According to MACE-MPA-0+D3(BJ) (machine-learned potential), the (10-10) face of InN (6.1 Å thick layer) has an E_surf of 1.49 J m-2.
At the PBEsol level, the (100) face of monoclinic CoGe (5.6 Å thick layer) (remark: doubtful: it includes the strain energy of another functional's geometry) shows an E_surf of 2.02 J m-2.
According to AM05, the (11-20) surface of RbLaO2 in R-3m (3.8 Å film) has an E_surf of 0.62 J m-2.
According to AM05, the (001) face of karrooite (Ti2MgO5) (15.2 Å thick layer) (remark: doubtful: it includes the strain energy of another functional's geometry) has an E_surf of 1.18 J m-2.
According to PBE, the (0001) face of 2H-Ag (21.1 Å thick layer) (remark: doubtful: it includes the strain energy of another functional's geometry) has an E_surf of 0.72 J m-2. When Ag (Fm-3m) is measured, the mean surface energy is 1.14 J/m².
At the vdW-DF-C09 level, the (001) face of NiCo2Fe2 in C2/m (5.5 Å thick layer) (remark: doubtful: it includes the strain energy of another functional's geometry) shows an E_surf of 3.44 J m-2.
According to PET-OMat-S (machine-learned potential), the (010) surface of HfTiO4 in Pc (15.8 Å film) has an E_surf of 0.69 J m-2.
At the SevenNet-l3i5+D3(BJ) (machine-learned potential) level, the (110) face of chalcopyrite AlAgS2 (9.9 Å thick layer) shows an E_surf of 0.70 J m-2.
At the PBE+D3(BJ) level, the (001) surface of GeSiO4 in P-421m (16.7 Å film) (remark: doubtful: it includes the strain energy of another functional's geometry) shows an E_surf of 2.66 J m-2.
At the PET-OMAD-S (machine-learned potential) level, the (010) face of ordered MoGe0.5Si1.5 in Amm2 (4.6 Å thick layer) shows an E_surf of 1.99 J m-2.
At the PET-MAD-S 1.6 (machine-learned potential) level, the (10-10) surface of MoGe in P6/mmm (15.6 Å film) shows an E_surf of 2.23 J m-2.
According to r²SCAN, the (0001) surface of W4Mo in R-3m (18.2 Å film) has an E_surf of 3.79 J m-2.
According to r²SCAN+rVV10, the (110) surface of AlSb in F-43m (8.7 Å film) (remark: doubtful: it includes the strain energy of another functional's geometry) has an E_surf of 0.75 J m-2.
At the MACE-MPA-0 (machine-learned potential) level, the (110) surface of CoAgCu in I4mm (7.4 Å film) shows an E_surf of 1.13 J m-2.
According to MACE-MPA-0 (machine-learned potential), the (11-20) surface of ScZnAlO4 in R3m (6.4 Å film) has an E_surf of 1.06 J m-2.
At the PBE+D4 level, the (11-20) face of AgLiF2 in P63/mmc (7.3 Å thick layer) (remark: doubtful: it includes the strain energy of another functional's geometry) shows an E_surf of 0.68 J m-2.